r2SCAN+D3(BJ)-ATM+SOC gives a sheet of InGaSTe [R3m] (1 layer) a cleavage energy Ecl of 0.23 J/m^2.
rVV10 predicts that a sheet of monoclinic Sb2SSeI2 [No. 6] (3 layers) has a cleavage energy Ecl of 0.31 J/m^2.
rev-vdW-DF2 predicts that a sheet of monoclinic TiZrS2Se2 [No. 10] (2 layers) has a cleavage energy Ecl of 0.36 J/m^2.
r2SCAN+D3(BJ) predicts that a sheet of monoclinic Ga3In5Te2Se6 [No. 8] (1 layer) has a cleavage energy Ecl of 0.25 J/m^2.
vdW-DF3-opt1 predicts that a sheet of rhombohedral TcNa2I6 [No. 148] (2 layers) has a cleavage energy Ecl of 0.24 J/m^2.
r2SCAN+D3(BJ) predicts that a sheet of orthorhombic SnZrSe4 [No. 36] (3 layers) has a cleavage energy Ecl of 0.38 J/m^2.
rVV10 predicts that a sheet of α-ruthenium(III) iodide [No. 148] (5 layers) has a cleavage energy Ecl of 0.36 J/m^2.
r2SCAN+rVV10 predicts that a sheet of orthorhombic sodium tin bromide [No. 36] (2 layers) has a cleavage energy Ecl of 0.16 J/m^2.
PET-MAD-S 1.6+D3(BJ) (machine-learned potential) gives a sheet of Cd2SnBr6 [C2/m] (2 layers) a cleavage energy Ecl of 0.22 J/m^2.
rVV10 predicts that a sheet of monoclinic Pt2Sn3S10 [No. 12] (2 layers) has a cleavage energy Ecl of 0.38 J/m^2.
rVV10 gives a sheet of monoclinic W3Ta2S8Se2 [No. 8] (1 layer) a cleavage energy Ecl of 0.46 J/m^2.
rev-vdW-DF2 gives a sheet of monoclinic ZrTl4Se4 [No. 12] (1 layer) a cleavage energy Ecl of 0.41 J/m^2.
r2SCAN+D4 predicts that a sheet of monoclinic uranyl metaborate [No. 5] (3 layers) has a cleavage energy Ecl of 0.37 J/m^2.
PET-OMAD-S+D3(BJ) (machine-learned potential) predicts that a sheet of monoclinic CdClI [No. 11] (1 layer) has a cleavage energy Ecl of 0.29 J/m^2.
r2SCAN+D3(BJ) predicts that a sheet of Mg2Al2Se5 [P-3m1] (2 layers) has a cleavage energy Ecl of 0.25 J/m^2.
HSE06+D3 gives a sheet of monoclinic BiAs3S6 [No. 11] (1 layer) (remark: doubtful: the k-mesh, or the interpolation on it, may be too coarse) a cleavage energy Ecl of 0.38 J/m^2.
r2SCAN+rVV10 gives a sheet of rhombohedral TlCaSCl [No. 160] (1 layer) a cleavage energy Ecl of 0.33 J/m^2.
vdW-DF2 predicts that a sheet of hexagonal In2TeSe [No. 186] (1 layer) has a cleavage energy Ecl of 0.22 J/m^2.
rVV10 predicts that a sheet of 1T-calcium iodide (2 layers) has a cleavage energy Ecl of 0.24 J/m^2.
rVV10 gives a sheet of tetragonal V3S2 [No. 139] (3 layers) a cleavage energy Ecl of 0.56 J/m^2.
DFT (LDA) gives a sheet of trigonal AlSCl [No. 156] (1 layer) a cleavage energy Ecl of 0.17 J/m^2.
rVV10 predicts that a sheet of rhombohedral PbAt2 [No. 166] (1 layer) has a cleavage energy Ecl of 0.28 J/m^2.
PET-OMAD-S+D3(BJ) (machine-learned potential) gives a sheet of NbSe2I2 [C2/m] (1 layer) a cleavage energy Ecl of 0.51 J/m^2.
rVV10 predicts that a sheet of rhombohedral Te2As2S [No. 166] (1 layer) has a cleavage energy Ecl of 0.43 J/m^2.